{"formula": "alpha-quartz GeO2", "sg": "P3121", "case": "(V_Ge–V_O) defect complex, charge +1, spin 1/2, about C1 symmetry, nucleus: Ge with 4 O at 1.74 to 1.77 Å, 1.77 Å from the atom with the most spin", "xc": "DD-PBE0 on HSE06 geometries", "⁷³Ge quadrupolar coupling constant [MHz]": 8.74, "spin-up minus spin-down electron count in the atom's Voronoi cell [electrons]": -0.006}
{"formula": "cubic Y2O3", "sg": "Ia-3", "case": "Ge on Y's site next to Hf on Y's site, charge -1, spin 1/2, on the Y site with 6 O at a mean 2.28 Å and the Y site with 6 O at a mean 2.28 Å, about C1 symmetry, nucleus: Ge with 2 O at 1.91 to 1.95 Å, part of the defect and with the most spin", "xc": "HSE", "⁷³Ge quadrupolar coupling constant [MHz]": 47.3, "asymmetry of the EFG tensor": 0.83, "spin-up minus spin-down electron count in the atom's Voronoi cell [electrons]": 0.544, "integrated s spin density inside the atomic PAW sphere [electrons]": 0.025, "PAW-sphere p spin population of the atom [electrons]": 0.258, "d-projected spin magnetization within the atom's PAW sphere [electrons]": 0.002}
{"formula": "sapphire (Al2O3)", "case": "(Ge_Al–La_Al) defect complex, charge +2, spin 1/2, about C1 symmetry, nucleus: Ge with 6 O at 1.87 to 1.94 Å, part of the defect, 5.34 Å from the atom with the most spin", "xc": "PBEsol on HSE06 geometries", "⁷³Ge quadrupolar coupling constant [MHz]": -4.13, "spin-up minus spin-down electron count in the atom's Voronoi cell [electrons]": 0.000}
{"formula": "hexagonal La2O3", "sg": "P-3m1", "case": "(Ge_La–Ge_La) defect complex, charge +1, spin 1/2, about C1 symmetry, nucleus: Ge with 3 O at 1.80 to 1.87 Å, part of the defect and with the most spin", "xc": "r2SCAN on HSE06 geometries", "remark": "this charge is never the stable one", "⁷³Ge quadrupolar coupling constant [MHz]": -26.4, "spin-up minus spin-down electron count in the atom's Voronoi cell [electrons]": 0.478}